According to PET-OMat-S+D3(BJ) (machine-learned potential), ordered Si2.5Ge0.5N4 (space group #82) has an energy relative to the composition-weighted average of Ge3N4 and Si3N4 in their I-43d forms of 4.404 meV per atom.